K3Tm(PO4)2 (space group P21/m) by r²SCAN → highest phonon frequency ω_max 1136 cm-1, highest long-wavelength LO phonon frequency ωLO 1136 cm-1, phonon band center 410 cm-1, Debye temperature ΘD based on the mean phonon frequency ⟨ω⟩ 787 K, widest phononic band gap 314 cm-1, energy of zero-point lattice vibrations 76.3 meV/atom
Cs2CeCl6 (space group P-3m1) by r2SCAN+rVV10 → highest phonon frequency ω_max 304 cm-1, highest long-wavelength LO phonon frequency ωLO 304 cm-1, phonon band center 120 cm-1, Debye temperature ΘD based on the mean phonon frequency ⟨ω⟩ 230 K, widest phononic band gap 97 cm-1, energy of zero-point lattice vibrations 22.3 meV/atom
Mg3HgO4 (space group Cmmm) by r²SCAN → highest phonon frequency ω_max 639 cm-1, highest long-wavelength LO phonon frequency ωLO 639 cm-1, phonon band center 307 cm-1, Debye temperature ΘD based on the mean phonon frequency ⟨ω⟩ 589 K, widest phononic band gap 0 cm-1, energy of zero-point lattice vibrations 57.1 meV/atom
HfSnO3 (space group R-3) by r2SCAN+rVV10 → highest phonon frequency ω_max 693 cm-1, phonon band center 312 cm-1, Debye temperature ΘD based on the mean phonon frequency ⟨ω⟩ 599 K, widest phononic band gap 35 cm-1, energy of zero-point lattice vibrations 58.0 meV/atom, specific heat capacity at constant volume cV (T = 298 K) 0.290 J/g·K
Ba3MnTi2O9 (space group P63mc) by r2SCAN+U → highest phonon frequency ω_max 777 cm-1, highest long-wavelength LO phonon frequency ωLO 777 cm-1, phonon band center 325 cm-1, Debye temperature ΘD based on the mean phonon frequency ⟨ω⟩ 623 K, widest phononic band gap 23 cm-1, energy of zero-point lattice vibrations 60.4 meV/atom
Ga2Se3 (space group I41md) by r2SCAN+rVV10 → highest phonon frequency ω_max 315 cm-1, highest long-wavelength LO phonon frequency ωLO 315 cm-1, phonon band center 160 cm-1, Debye temperature ΘD based on the mean phonon frequency ⟨ω⟩ 307 K, widest phononic band gap 10 cm-1, energy of zero-point lattice vibrations 29.7 meV/atom
HfNbO4 (space group I41md) by r²SCAN (remark: may be too low, without LO-TO splitting) → highest phonon frequency ω_max 802 cm-1
Ba2Mg(BO3)2 (space group R-3m) by r²SCAN → highest phonon frequency ω_max 1330 cm-1, highest long-wavelength LO phonon frequency ωLO 1330 cm-1, phonon band center 458 cm-1, Debye temperature ΘD based on the mean phonon frequency ⟨ω⟩ 879 K, widest phononic band gap 252 cm-1, energy of zero-point lattice vibrations 85.2 meV/atom
SrCuCrS3 (space group Cmcm) by r²SCAN (remark: may be too low, without LO-TO splitting) → highest phonon frequency ω_max 351 cm-1
A15 V3Al by r²SCAN → highest phonon frequency ω_max 360 cm-1, phonon band center 221 cm-1, Debye temperature ΘD based on the mean phonon frequency ⟨ω⟩ 424 K, widest phononic band gap 50 cm-1, energy of zero-point lattice vibrations 41.1 meV/atom, specific heat capacity at constant volume cV (T = 298 K) 0.501 J/g·K
BaAu2SnSe3S (space group P1) by r2SCAN+rVV10 → highest phonon frequency ω_max 333 cm-1, highest long-wavelength LO phonon frequency ωLO 333 cm-1, phonon band center 128 cm-1, Debye temperature ΘD based on the mean phonon frequency ⟨ω⟩ 245 K, widest phononic band gap 63 cm-1, energy of zero-point lattice vibrations 23.7 meV/atom
PdInTeO6 (space group P42nm) by r²SCAN (remark: has imaginary modes; may be too low, without LO-TO splitting) → highest phonon frequency ω_max 739 cm-1
ZnScInTe3 (space group Cmcm) by r2SCAN+rVV10 → highest phonon frequency ω_max 245 cm-1, highest long-wavelength LO phonon frequency ωLO 245 cm-1
sulvanite Cu3NbSe4 (space group P-43m) by r²SCAN → highest phonon frequency ω_max 322 cm-1, highest long-wavelength LO phonon frequency ωLO 320 cm-1, phonon band center 159 cm-1, Debye temperature ΘD based on the mean phonon frequency ⟨ω⟩ 305 K, widest phononic band gap 66 cm-1, energy of zero-point lattice vibrations 29.5 meV/atom
MoSeS (space group P-3m1) by r2SCAN+rVV10 → highest phonon frequency ω_max 445 cm-1, phonon band center 249 cm-1, Debye temperature ΘD based on the mean phonon frequency ⟨ω⟩ 477 K, widest phononic band gap 41 cm-1, energy of zero-point lattice vibrations 46.2 meV/atom, specific heat capacity at constant volume cV (T = 298 K) 0.317 J/g·K
SiO2 (space group I-42d) by r²SCAN → highest phonon frequency ω_max 1237 cm-1, highest long-wavelength LO phonon frequency ωLO 1237 cm-1, phonon band center 568 cm-1, Debye temperature ΘD based on the mean phonon frequency ⟨ω⟩ 1089 K, widest phononic band gap 247 cm-1, energy of zero-point lattice vibrations 105.6 meV/atom [experiment: SiO2 (phase not stated): Debye temperature 586 K (single crystal)]